{"compound": "wurtzite AlN(0001) film sandwiched between two W(111) electrodes under short-circuit boundary conditions", "system": "sharp-interface monodomain model, 8 cation planes, W (bcc, Im-3m) strained to the film's in-plane cell", "method": "PBEsol on r2SCAN+rVV10 geometries", "remark": "the same calculation in r2SCAN+rVV10 missed its lab check; includes any change in the interface's bonding", "change in the interfacial barrier E_C − E_F on ferroelectric switching (P away from minus toward the electrode) [eV]": 0.19}
{"compound": "wurtzite AlN(0001) film sandwiched between two Ag(111) electrodes under short-circuit boundary conditions", "system": "thickness = 8 cation planes, misfit strain applied to the fcc Ag electrodes, abrupt interfaces and a single domain assumed", "method": "PBEsol on r2SCAN+rVV10 geometries", "remark": "the same calculation in r2SCAN+rVV10 missed its lab check; the electrode is strained by up to 5.3%; an electrode reconstructed; includes any change in the interface's bonding", "change in the interfacial barrier E_C − E_F on ferroelectric switching (P away from minus toward the electrode) [eV]": 1.17}
{"compound": "a shorted capacitor of tetragonal (P4mm) PbTiO3 (001) between SrO-ended SrRuO3(001) electrodes", "system": "17 cation planes thick, ending in TiO2, cubic perovskite SrRuO3 strained to fit the film, abrupt single-domain model, with Sn in place of all the outermost cations at its top interface, at the top electrode", "method": "LDA on r2SCAN+rVV10 geometries", "remark": "the same calculation in r2SCAN+rVV10 missed its lab check; sensitive to spin; a band edge is near the Fermi level in r2SCAN+rVV10, so carriers may spill into the film; carriers spilled into the film in r2SCAN+rVV10, so barriers and fields reflect a pinned band edge, not the interface; includes any change in the interface's bonding", "change in the interfacial barrier E_C − E_F on ferroelectric switching (P away from minus toward the electrode) [eV]": 1.14}
{"compound": "a shorted capacitor of polar (Pca21) Hf0.5Zr0.5O2 (111) between Ru(0001) electrodes", "system": "6 cation planes thick, ordered alloy, hcp Ru strained to fit the film, abrupt single-domain model, polarization counted from cubic fluorite, with 1/4 O added for each outermost cation at its top interface, at the top electrode", "method": "RPBE on r2SCAN+rVV10 geometries", "remark": "the same calculation in r2SCAN+rVV10 missed its lab check; includes any change in the interface's bonding", "change in the interfacial barrier E_C − E_F on ferroelectric switching (P away from minus toward the electrode) [eV]": -0.07}
{"compound": "a shorted capacitor of wurtzite Al0.67Sc0.33N (0001) between Ti-ended TiN(111) electrodes", "system": "8 cation planes thick, ordered alloy with zigzag chains of the rarer cation, at +1% biaxial strain, rock-salt TiN strained to fit the film, abrupt single-domain model", "method": "TASK on r2SCAN+rVV10 geometries", "remark": "the same calculation in r2SCAN+rVV10 missed its lab check; includes any change in the interface's bonding", "change in the interfacial barrier E_C − E_F on ferroelectric switching (P away from minus toward the electrode) [eV]": -1.14}
{"compound": "Hf/o-HfO2/Hf stack in short circuit ((001)-oriented Pca2_1 film, (0001)-oriented metal)", "system": "8 cation layers thick, hcp Hf strained to match the film, abrupt interfaces, single domain, polarization relative to cubic fluorite", "method": "r2SCAN+rVV10", "remark": "this method missed its lab check; the electrode is strained by up to 5.6%; includes any change in the interface's bonding", "change in the interfacial barrier E_C − E_F on ferroelectric switching (P away from minus toward the electrode) [eV]": -0.43, "change in electron Schottky barrier height on polarization reversal, scaled to a thick film (P away from minus toward the electrode) [eV]": -0.39, "λ_eff of the electrode/film interface [Å]": -0.031}
{"compound": "wurtzite ZnO(0001) film sandwiched between two Pt(111) electrodes under short-circuit boundary conditions", "system": "thickness = 8 cation planes, misfit strain applied to the fcc Pt electrodes, abrupt interfaces and a single domain assumed", "method": "LDA on r2SCAN+rVV10 geometries", "remark": "the same calculation in r2SCAN+rVV10 missed its lab check; carriers spilled into the film in r2SCAN+rVV10, so barriers and fields reflect a pinned band edge, not the interface; includes any change in the interface's bonding", "change in the interfacial barrier E_C − E_F on ferroelectric switching (P away from minus toward the electrode) [eV]": -0.58}
{"compound": "shorted MIM capacitor with a wurtzite AlN(0001) layer and SrMoO3(001) electrodes (SrO termination)", "system": "8 cation planes thick, cubic perovskite SrMoO3 strained to fit the film, single domain", "method": "RPBE on r2SCAN+rVV10 geometries", "remark": "the same calculation in r2SCAN+rVV10 missed its lab check; an electrode reconstructed; an interface reacted; sensitive to spin; includes any change in the interface's bonding", "change in the interfacial barrier E_C − E_F on ferroelectric switching (P away from minus toward the electrode) [eV]": 3.26}
{"compound": "shorted MIM capacitor with a wurtzite Al0.67Sc0.33N(0001) layer and SrNbO3(001) electrodes (SrO termination)", "system": "8 cation planes thick, ordered alloy with zigzag chains of the rarer cation, cubic perovskite SrNbO3 strained to fit the film, abrupt single-domain model", "method": "PBEsol with a finer k-mesh on r2SCAN+rVV10 geometries", "remark": "the same calculation in r2SCAN+rVV10 missed its lab check; an electrode reconstructed; carriers spilled into the film in r2SCAN+rVV10, so barriers and fields reflect a pinned band edge, not the interface; includes any change in the interface's bonding", "change in the interfacial barrier E_C − E_F on ferroelectric switching (P away from minus toward the electrode) [eV]": 2.11}
{"compound": "TiN(001)/P4mm-BaTiO3(001)/TiN(001) capacitor under short-circuit boundary conditions", "system": "17 cation planes thick, ending in BaO, rock-salt TiN strained to fit the film, abrupt single-domain model", "method": "PBEsol with a finer k-mesh on r2SCAN+rVV10 geometries", "remark": "the same calculation in r2SCAN+rVV10 missed its lab check; the electrode is strained by up to 6.1%; carriers spilled into the film in r2SCAN+rVV10, so barriers and fields reflect a pinned band edge, not the interface; includes any change in the interface's bonding", "change in the interfacial barrier E_C − E_F on ferroelectric switching (P away from minus toward the electrode) [eV]": -0.55}
{"compound": "a shorted capacitor of polar (Pca21) Hf0.5Zr0.5O2 (111) between N-ended MoN(0001) electrodes", "system": "6 cation planes thick, ordered alloy, NiAs-type MoN strained to fit the film, abrupt single-domain model, polarization counted from cubic fluorite", "method": "RPBE on r2SCAN+rVV10 geometries", "remark": "the same calculation in r2SCAN+rVV10 missed its lab check; the electrode is strained by up to 5.4%; an electrode reconstructed; includes any change in the interface's bonding", "change in the interfacial barrier E_C − E_F on ferroelectric switching (P away from minus toward the electrode) [eV]": 0.23}
{"compound": "Mo(111)/Pca2_1-ZrO2(111)/Mo(111) junction in short circuit", "system": "t = 6 cation planes, Mo (bcc) strained to film, abrupt, single-domain, P relative to Fm-3m fluorite", "method": "r2SCAN+rVV10", "remark": "this method missed its lab check; the electrode is strained by up to 6.8%; includes any change in the interface's bonding", "change in the interfacial barrier E_C − E_F on ferroelectric switching (P away from minus toward the electrode) [eV]": -0.35, "change in electron Schottky barrier height on polarization reversal, scaled to a thick film (P away from minus toward the electrode) [eV]": -0.29, "λ_eff of the electrode/film interface [Å]": -0.040}
{"compound": "wurtzite AlN(0001) film sandwiched between two Rh(001) electrodes under short-circuit boundary conditions", "system": "thickness = 8 cation planes, misfit strain applied to the fcc Rh electrodes, abrupt interfaces and a single domain assumed", "method": "PBEsol with a finer k-mesh on r2SCAN+rVV10 geometries", "remark": "the same calculation in r2SCAN+rVV10 missed its lab check; includes any change in the interface's bonding", "change in the interfacial barrier E_C − E_F on ferroelectric switching (P away from minus toward the electrode) [eV]": 0.03}
{"compound": "(0001)-oriented wurtzite-type GaN between Co(0001) electrodes at zero bias", "system": "8 cation planes thick, hcp Co strained to fit the film, abrupt single-domain model", "method": "r2SCAN+rVV10", "remark": "this method missed its lab check; an electrode reconstructed; includes any change in the interface's bonding", "change in the interfacial barrier E_C − E_F on ferroelectric switching (P away from minus toward the electrode) [eV]": -0.57, "change in electron Schottky barrier height on polarization reversal, scaled to a thick film (P away from minus toward the electrode) [eV]": -0.56, "λ_eff of the electrode/film interface [Å]": -0.019}
{"compound": "Ni(001)/Pca2_1-Hf0.5Zr0.5O2(001)/Ni(001) junction in short circuit", "system": "8 cation layers, ordered cation arrangement, fcc nickel pseudomorphic to the film, single ferroelectric domain, abrupt junctions, P relative to centrosymmetric cubic fluorite", "method": "PBEsol with a finer k-mesh on r2SCAN+rVV10 geometries", "remark": "the same calculation in r2SCAN+rVV10 missed its lab check; includes any change in the interface's bonding", "change in the interfacial barrier E_C − E_F on ferroelectric switching (P away from minus toward the electrode) [eV]": -0.16}
{"compound": "wurtzite GaN(0001) thin film sandwiched between RuAl(110) electrodes under short-circuit conditions", "system": "single-domain film of 8 cation layers, abrupt interfaces, CsCl-type RuAl coherently strained to the film", "method": "r2SCAN+rVV10", "remark": "this method missed its lab check; the electrode is strained by up to 7.6%; includes any change in the interface's bonding", "change in the interfacial barrier E_C − E_F on ferroelectric switching (P away from minus toward the electrode) [eV]": -0.40, "change in electron Schottky barrier height on polarization reversal, scaled to a thick film (P away from minus toward the electrode) [eV]": -0.40, "λ_eff of the electrode/film interface [Å]": -0.013}